DFT results

| crystal | space group | method | modulus of rigidity (G) [GPa] | Young's modulus (Y) [GPa] |
|---|---|---|---|---|
| SrGe$_2$O$_5$ | Pbam | r²SCAN | 82 | 210 |